Computed values

crystal; space group; case; method; remark; highest Γ-point phonon frequency [cm-1]
Mg2SeTe; P4/mmm; +1.12% [100]/[001] shear strain; r²SCAN; without LO-TO splitting; 242